When TbMg2 (space group P63/mmc) is calculated with DFT-r2SCAN, the heat of formation is -0.1 eV/atom.
When Rh2SnAs (space group P21/m) is calculated with DFT-r2SCAN, the DOS at the Fermi level is 0.18 per eV per atom.
We ran DFT-r2SCAN on Sc4ON (space group Imma) and found that its NN Sc–N separation is 2.21 Å and its NN Sc–O separation is 2.24 Å.
We ran DFT-r2SCAN on RaPb3F8 (space group I4/mmm) and found that its mean net atomic charge of Ra from Bader analysis is 1.75 e, its mean net atomic charge of Pb from Bader analysis is 1.62 e and its mean net atomic charge of F from Bader analysis is -0.83 e.